Computed values

- h-BN in P63/mmc, B on N's site next to Be on B's site, at the measured lattice, charge 0, spin 1/2, about Cs symmetry, nucleus: B with 2 N at 1.41 to 1.47 Å and 1 B at 1.59 Å, 1.59 Å from the atom with the most spin, mean of 2 alike: HSE06 hybrid DFT (remark: in a test radical the isotropic part was over 25% off the all-electron value) isotropic component of the boron-11 hyperfine interaction -22.6 MHz, b(¹¹B) (A∥ = a + 2b) 3.40 MHz
- bare anatase TiO2(101), C atom (bonded to N and 2 C; C-N 1.35 Å, C-C 1.40 to 1.41 Å) of intact adsorbed benzotriazole, coverage 0.86 per nm²: PBEsol ΔSCF on r²SCAN+rVV10 geometries (remark: its lab check passed, but had no case like this) E_B(C 1s) (adsorbate-free surface E_vac = 0, calibrated to one experimental line) 291.50 eV
- polar orthorhombic (Pca21) HfO2 with La on 6.25% of the cation sites and compensating vacancies on 1.56% of the O sites, (111) film at -2% biaxial strain, one quasi-random Hf30La2O63 cell, uniform polarization reversal through the tetragonal structure: r²SCAN+rVV10 (remark: not checked against measurements) ferroelectric switching barrier 72.6 meV per formula unit, energy difference between the reversed and initial states at fixed dopant positions 56.0 meV per formula unit, ½ΔP on switching, c-axis component 49.4 μC/cm2, spontaneous polarization in the film thickness direction 29.4 μC/cm2
- the transition state of the gas-phase protolysis InHF2 + H2 → InH2F + HF, singlet path: ωB97X-D3(BJ) imaginary-mode wavenumber (magnitude) 1077 cm^-1, additional inter-reactant In–H bond distance 2.02 angstrom, order of the additional indium-hydrogen bond between the two reacting species from Mayer analysis 0.16, net Hirshfeld charge on the first reactant moiety -0.01 e
- argutite (GeO₂), V_O, net magnetization 1 μB (q = +1), 0 μB (q = 0): HSE06 hybrid DFT (remark: one charge is never the lowest (negative U); such values missed their lab check) full width at half maximum of the emission band at 0 K for hole capture at charge 0 0.62 eV
- pristine am-Al₂O₃ surface, surface Al atom (bonded to 5 O, and to N of the adsorbate; 0.9 Å below the adsorbate-free surface's top heavy atom) beside reacted SiMe3(NMe2) (split into C4H12NSi (on Al and O) and CH3 (on Al)), surface coverage 0.90 nm⁻²: r²SCAN on r²SCAN+rVV10 geometries (remark: one small patch, and a learned potential made the glass; other products may be lower) ground-state Bader charge of Al 2.51 e, Bader charge of Al with the core hole (hole charge included) 2.92 e
- amorphous InGaZnO₄ surface carrying 6.9 × 10¹⁴ OH/cm², band of the O-H stretch of weakly hydrogen-bonded OH bonded to Ga and In (one mode per cell) at the reacting site before the step O-Si(SiCl3)Cl2* + H2O → O-Si(SiCl3)Cl(OH)* + HCl (earlier: Si2Cl6 binds at O-H and loses Cl as HCl; SiCl3 = trichlorosilyl), lateral cell size 1.2 nm²: DFT (PBEsol) (remark: such values missed their lab check in r2SCAN+rVV10; one small patch, and a learned potential made the glass) ν̃_harm 3535 cm^-1
- cubic Nb in Im3̄m, lithium interstitial migration: optB86b-vdW on r²SCAN geometries (remark: not checked against measurements; too small to resolve in some methods; activation energies built on it missed their lab check) E_m (3D) 0.01 eV
- reaction AlCl* + H* → Al* + HCl* on Al/Ru-terminated RuAl(110): rev-vdW-DF2 (remark: this method puts whole depositions too far uphill) energy change of the surface reaction, each species adsorbed on its own 1.98 eV
- gaseous Ta(NtBu)H2, name: (tert-butylimido)dihydridotantalum: binary-encounter-Bethe (BEB) theory on G0W0 levels//ωB97X-D3(BJ) (remark: not checked against measurements) total electron impact ionisation cross-section at 8 eV 0.0866 Å², total electron impact ionisation cross-section at 10 eV 0.486 Å², total electron impact ionisation cross-section at 12 eV 1.52 Å², total electron impact ionisation cross-section at 15 eV 4.20 Å², total electron impact ionisation cross-section at 20 eV 9.11 Å², total electron impact ionisation cross-section at 30 eV 15.5 Å²
- β-phase Ga₂O₃ (010) facet with a hydroxyl layer of 5.8 terminally bound and 5.8 bridge-bonded OH per nm², O atom (in C4H10GaO3; bonded to 2 O; accepting an H bond from O) of the adsorbed product of the step O-GaEt2* + O3 → O-GaEt(CH2CH2-OOOH)* (earlier: GaEt3 binds at O-H and loses Et as C2H6), surface coverage 0.73 nm⁻²: PBEsol ΔSCF on r²SCAN+rVV10 geometries (remark: not checked against measurements; the product may have lower forms; less sure, as electrons probably drifted into a level that the hole pulls down) core-level O 1s binding-energy shift relative to O bonded to 2 O in gaseous O₃ -7.22 eV
- monoclinic HfO₂ in P2₁/c, (La_Hf + Ta_Hf) complex, charge 0, atom: O with 1 Ta at 1.93 Å, 1 Hf at 2.11 Å and 1 La at 2.44 Å, 1.9 Å from the defect: r2SCAN meta-GGA ground-state Bader charge of O -1.24 e, Δq_Bader(O) relative to the pristine bulk 0.05 e
- ZnSe, (Cl_Se + In_Zn) complex, charge 0, atom: In with 3 Se at 2.72 to 3.08 Å, 1 Zn at 2.74 Å and 1 Cl at 2.94 Å, part of the defect: PBEsol ΔSCF on r²SCAN geometries (remark: such values missed their lab check, which had only other elements) In 3d XPS chemical shift vs. In on the Zn site (q = +1) -1.17 eV
- a-GaZnO (Ga:Zn = 1:2), O atom (bonded to 1 Ga and 3 Zn; 3.04 Å from the defect) at interstitial H (charge -1; as H on metal; nearest metals Zn at 1.7 Å, Zn at 1.8 Å, Zn at 2.7 Å, Zn at 3.0 Å and Zn at 3.3 Å): r2SCAN meta-GGA (remark: not checked against measurements; a learned potential made the glass; usually not the lowest form at this charge; includes a lasting rearrangement of the glass; without the cell's charged background, about 0.2 eV higher per unit of positive charge; with the core hole its sign may differ) initial-state O 1s core-level binding energy shift relative to the O average in the defect-free film -0.09 eV, initial-state O 1s core-level binding energy shift relative to the same atom in the defect-free structure -0.07 eV
- aqueous deprotonation reaction [Mn(C₆H₅O₂)(H₂O)₄]⁺ → [Mn(C₆H₄O₂)(H₂O)₄] + H⁺, ligand, in any protonation state: catecholate: ωB97M-V/C-PCM//B3LYP-D4 with no outer waters and a literature proton hydration energy (remark: the same calculation in ωB97M-V/SMD missed its lab check) −log₁₀ K_a (T = 25 °C) 7.9
- HfZrO₄ in Pc, Mn_Hf, polar orthorhombic phase, Hf and Zr in alternate (001) planes, charge +1, spin 2, about C1 symmetry, nucleus: O with 1 Mn at 1.97 Å, 1 Zr at 2.41 Å and 1 Hf at 2.51 Å, 1.97 Å from the atom with the most spin: PBEsol on HSE06 geometries (remark: a state with opposed spins is lower; the ground state is unsure) isotropic ¹⁷O HFCC -6.40 MHz, ¹⁷O dipolar hyperfine coupling T (A∥ = a_iso + 2T) -21.9 MHz, eQV_zz/h at the ¹⁷O nucleus -7.66 MHz, atomic spin population (Voronoi partitioning) 0.628 electrons